* rhombohedral Bi2 Sn1 Te4 [R-3m]: vdW-DF-cx enthalpy of formation -0.24 eV per atom [lab value: formation enthalpy -0.2524 eV/atom (298 K, EMF)]